According to DFT-r2SCAN, tetragonal Pd6SnTe2 (space group I4mm) has a magnetic moment of 0.00 μB/atom.

According to r2SCAN+rVV10, orthorhombic PtSeSn (space group Pca21) has a density of 10.48 g/cm³, an energy above competing phases of -114 meV/atom and a cohesive energy of 4.75 eV/atom.

According to DFT-HSE06, triclinic O8Sb2TiW (space group P1) has a calculated band gap of 3.22 eV.

At the DFT-r2SCAN level, monoclinic Cu3MgS8 (space group P21) (wavelength: 633, thickness: 10) shows a redness a* of -6, a yellowness b* of -17, a chroma C* of 18, a share of sunlight that a flat surface absorbs of 60 %, a transmittance of daylight through a film 10 nm thick of 81 % and a width of the hyperbolic range of photon energy of 0.00 eV.

At the PBEsol, at 300 K with vibrations level, rhombohedral O6Rb2SrTe2 (space group R-3) shows a volume at 300 K with vibrations by PBEsol of 20.70 Å³ per atom.

According to r2SCAN+rVV10, hexagonal LiMnSb (space group P63mc) has a volume of 21.1 Å³/atom.

According to DFT-r2SCAN, monoclinic lithium monouranate (space group C2/m) (temperature: 300) has a free path beyond which half of the heat is carried at 300 K by the Boltzmann equation in r2SCAN of 47.8 nm.

According to DFT-r2SCAN, tetragonal CaOs2Si2 (space group I4/mmm) has a spin polarisation of the current, negative for the minority spin of 0.0 %.

According to DFT-r2SCAN, orthorhombic FeO3Sr2 (space group Immm) has a formation energy of -2.50 eV/atom.

According to r2SCAN+rVV10, rhombohedral Bi3SbSe4Te2 (space group R3m) has a lowest optical vibration at Γ of 16 cm⁻¹, a highest vibration at Γ, with the longitudinal shift of 183 cm⁻¹ and a mean frequency of the polar vibrations of 45 cm⁻¹.

According to DFT-r2SCAN, monoclinic AlGaTe3 (space group Cc) has a formation energy of -0.47 eV/atom.

According to r2SCAN+rVV10, orthorhombic K3Se4Ta (space group Pnma) has a calculated Kane energy of the transition across the least direct gap of 0.00 eV.

According to DFT-PBEsol, rhombohedral AlO2Pd (space group R-3m) has a logarithmic mean energy of the phonons that couple of 25.5 meV and a product of λ and the phonons' mean square energy of 102 meV².

According to r2SCAN+rVV10 with independent particles and r2SCAN+rVV10's gap, trigonal CdSe2Zn (space group P3m1) has an electronic permittivity by independent particles of 6.78 and a spread of the onset of absorption between polarisations of 0.22 eV.

According to rev-vdW-DF2, Y2MgCBr4 (space group P-3m1) has a formation energy of -1.45 eV/atom.

At the the Bethe-Salpeter equation (on r2SCAN's bands) level, rocksalt baria (space group Fm-3m) shows a binding energy of the lowest singlet exciton by the Bethe-Salpeter equation of 0.347 eV, a height of the first bright exciton above the lowest singlet of 227 meV and a height of the lowest singlet exciton above the lowest triplet of 18.2 meV. When it is measured, the exciton binding energy is 56 meV.

According to a learned potential, at 300 K with vibrations, on a structure that the potential relaxed and DFT didn't, Li4ZnP2 (space group R3m) has a volume at 300 K with vibrations by a learned potential of 14.80 Å³ per atom.

At the DFT-r2SCAN level, tetragonal Nb2Te (space group P4/nmm) shows a density of 7.80 g/cm³, an energy above competing phases of 6 meV/atom, a cohesive energy of 5.38 eV/atom and a states at Fermi level of 0.77 per eV per atom.

According to an optimally tuned hybrid (PBE-based), monoclinic HgO5Te2 (space group P21) has a tuned share of exact exchange at short range of 22.8 % and a spread of the Wannier function that it's tuned on of 1.01 Å².

At the DFT-r2SCAN level, monoclinic Ge3P2 (space group C2/m) shows a magnetic moment of 0.00 μB/atom.

According to DFT-HSE06, tetragonal BaNd2O5Zn (space group I4/mcm) (remark: 4f levels left out) has a calculated band gap of 4.53 eV.

According to DFT-r2SCAN, monoclinic B2F7Rb (space group C2) has an electronic permittivity of 1.68, a lowest optical vibration at Γ of 51 cm⁻¹ and a highest vibration at Γ, with the longitudinal shift of 1294 cm⁻¹.

According to DFT-HSE06, monoclinic Cl5KNa4 (space group C2/m) has a calculated least direct gap of 6.53 eV.

At the HSE06+D3 level, tetragonal AgCl2Na (space group P4/mmm) shows a calculated least direct gap of 5.02 eV, a density of 4.02 g/cm³ and an energy above competing phases of 1 meV/atom.